Within DFT-r2SCAN, P substituting for O (1-fold site) in Bi2TiO5 [Cmc21] (1 in 20) is found to have a total spin moment per cell of 1 μB and a highest spin moment of any atom of 0.453 μB.